Q: What does transition-state theory on r2SCAN+rVV10 give for the reaction O-SbCl2* + Sb(SiMe3)3 → O-SbCl(Sb(SiMe3)2)* + SiMe3Cl (ligand swap with a co-reactant; following O-H* + SbCl3 → O-SbCl2* + HCl; the grafted Sb is bonded to one O of the surface) on α-cristobalite SiO2(101) with 4.9 single silanols per nm² (1.63 nm² cell) (remark: not checked against measurements)?
A: The log10 of the rate constant of crossing the barrier in s⁻¹ (from the adsorbed state, 100 °C) is 0.2, the log10 of the rate constant of crossing the barrier in s⁻¹ (from the adsorbed state, 200 °C) is 2.8, the log10 of the rate constant of crossing the barrier in s⁻¹ (from the adsorbed state, 300 °C) is 4.5 and the log10 of the rate constant of crossing the barrier in s⁻¹ (from the adsorbed state, 400 °C) is 5.7.

Q: What does transition-state theory on r2SCAN+rVV10 give for the reaction N-H* + ZrCp(NMe2)3 → N-Zr(NMe2)3* + CpH (first ligand exchange) on β-Si3N4(0001) terminated with 6.0 NH2 and 6.0 NH groups per nm² (lateral cell size 1.50 nm²) (remark: this method missed its lab check on barriers; a higher saddle may lie on the way)?
A: The log10 of the rate constant of crossing the barrier in s⁻¹ (from the adsorbed state, 100 °C) is -12.3, the log10 of the rate constant of crossing the barrier in s⁻¹ (from the adsorbed state, 200 °C) is -6.9, the log10 of the rate constant of crossing the barrier in s⁻¹ (from the adsorbed state, 300 °C) is -3.5 and the log10 of the rate constant of crossing the barrier in s⁻¹ (from the adsorbed state, 400 °C) is -1.0.

Q: What does transition-state theory on rev-vdW-DF2//r2SCAN+rVV10 give for the etch step (*Ge)GeF3 + HF(g) + HF(g) → *GeH + GeF4(g) + HF(g) (HF breaking the last Ge-Ge back bond, with a second HF as the proton's relay; once the site has reacted with 2 HF) on Ge(111), with one H on each top Ge atom (1.25 nm² cell) (remark: r2SCAN+rVV10 missed its lab check on barriers; other bonds change too; the products lie above the transition state)?
A: The log10 of the rate constant of crossing the barrier in s⁻¹ (from the adsorbed state, 25 °C) is -19.8, the log10 of the rate constant of crossing the barrier in s⁻¹ (from the adsorbed state, 250 °C) is -6.6 and the log10 of the rate constant of crossing the barrier in s⁻¹ (from the adsorbed state, 600 °C) is 0.5.

Q: What does transition-state theory on RPBE//r2SCAN+rVV10 give for the reaction GeCl3* + H* → GeCl2* + HCl(g) (elimination from an adsorbed fragment; the group's Cl leaves with the other site's H) at two bonded surface atoms (Si-GeCl3 and Si-H) on otherwise hydrogen-covered (110) surface of silicon (lateral cell size 1.25 nm²) (remark: not checked against measurements; the saddle may be that of another motion)?
A: The log10 of the rate constant of crossing the barrier in s⁻¹ (400 °C) is -0.8, the log10 of the rate constant of crossing the barrier in s⁻¹ (600 °C) is 2.7, the log10 of the rate constant of crossing the barrier in s⁻¹ (800 °C) is 4.9 and the log10 of the rate constant of crossing the barrier in s⁻¹ (1000 °C) is 6.4.

Q: What does transition-state theory on r2SCAN+rVV10 give for the reaction PH2C(CH3)3(g) → PHC(CH3)3* + H* (dissociative adsorption) at the two atoms of one dimer (bare As and bare As) on clean GaAs(001)(2×4)-β2 (outermost-layer dimer, 2.55 nm² slab cell) (remark: this method missed its lab check on barriers; the adsorbed state is at another site)?
A: The log10 of the rate constant of crossing the barrier in s⁻¹ (from the adsorbed state, 400 °C) is -0.5, the log10 of the rate constant of crossing the barrier in s⁻¹ (from the adsorbed state, 550 °C) is 1.9 and the log10 of the rate constant of crossing the barrier in s⁻¹ (from the adsorbed state, 700 °C) is 3.5.

Task: estimate the transition-state theory on RPBE//r2SCAN+rVV10 result for the reaction SiH2Cl* → SiH2* + Cl* (decomposition of an adsorbed fragment; the group's Cl moves to a surface Si atom that is three or more bonds from its site, and its Si atom bonds to a surface Si atom that is two bonds from its site) at the two atoms of one dimer (Ge-SiH2Cl and Ge-Cl) on clean Si(001)-(2×1) apart from the reaction site (lateral cell area of 2.36 nm²) (remark: r2SCAN+rVV10 missed its lab check on barriers; a state with two lone dangling bonds may have a lower, spin-polarized form; the reference surface relaxed to a lower form).
Answer: log10 of the rate constant of crossing the barrier in s⁻¹ (400 °C) 6.6, log10 of the rate constant of crossing the barrier in s⁻¹ (600 °C) 7.8 and log10 of the rate constant of crossing the barrier in s⁻¹ (800 °C) 8.5

Q: What does transition-state theory on HSE06-D3(BJ)//r2SCAN+rVV10 give for the reaction O-H* + O-Zr(NEt2)3* → (O)2Zr(NEt2)2* + HNEt2 (later ligand exchange; following O-H* + Zr(NEt2)4 → O-Zr(NEt2)3* + HNEt2; the grafted Zr is bonded to two O of the surface) on hydroxylated monoclinic ZrO2 (-111) with a bridging OH density of 4.5 nm⁻² (lateral cell size 1.33 nm²) (remark: r2SCAN+rVV10 missed its lab check on barriers; the products lie above the transition state)?
A: The log10 of the rate constant of crossing the barrier in s⁻¹ (100 °C) is -0.3, the log10 of the rate constant of crossing the barrier in s⁻¹ (200 °C) is 2.5, the log10 of the rate constant of crossing the barrier in s⁻¹ (300 °C) is 4.3 and the log10 of the rate constant of crossing the barrier in s⁻¹ (400 °C) is 5.5.

Q: What does transition-state theory on rev-vdW-DF2//r2SCAN+rVV10 give for the reaction O-Zr(NMe2)3* + H2O → O-Zr(NMe2)2(OH)* + HNMe2 (co-reactant's ligand exchange; following O-H* + Zr(NMe2)4 → O-Zr(NMe2)3* + HNMe2; the grafted Zr is bonded to two O and one OH of the surface) on hydroxylated monoclinic HfO2(001), with 7.6 bridging OH per nm² (1.06 nm² cell) (remark: r2SCAN+rVV10 missed its lab check on barriers; a higher saddle may lie on the way; a lower path may exist; the barrier may be largely the molecule's release from another site)?
A: The log10 of the rate constant of crossing the barrier in s⁻¹ (from the adsorbed state, 300 °C) is 7.9 and the log10 of the rate constant of crossing the barrier in s⁻¹ (from the adsorbed state, 400 °C) is 8.7.